BaPb2O3 (C2/c, #15) was studied in DFT (r2SCAN), where its D_calc equals 7.622 g/cm³, its average distance from each atom to its closest neighbor equals 2.270 Å, its a-axis lattice constant equals 5.785 Å, its unit-cell edge length b equals 11.16 Å, its c-axis lattice parameter equals 8.098 Å and its angle β between the conventional lattice vectors a and c equals 91.59 °. MnCuP4 (P2/m) was studied in DFT (r2SCAN), where its D_calc equals 4.878 g/cm³, its average distance from each atom to its closest neighbor equals 2.236 Å, its a-axis lattice constant equals 5.010 Å, its unit-cell edge length b equals 2.872 Å, its c-axis lattice parameter equals 5.735 Å and its angle β between the conventional lattice vectors a and c equals 90.76 °. Within DFT (r2SCAN), In2Ga2AsP2Sb (P2, #3) is found to have a D_calc of 5.077 g/cm³, an average distance from each atom to its closest neighbor of 2.492 Å, an a-axis lattice constant of 5.877 Å, a unit-cell edge length b of 5.932 Å, a c-axis lattice parameter of 5.890 Å and an angle β between the conventional lattice vectors a and c of 90.25 °. CdAlAsS (R3m) was studied in DFT (r2SCAN), where its D_calc equals 4.288 g/cm³, its average distance from each atom to its closest neighbor equals 2.400 Å, its a-axis lattice constant equals 4.056 Å, its c-axis lattice parameter equals 20.09 Å and its As-site bond length averaged over the 4 nearest neighbours equals 2.495 Å.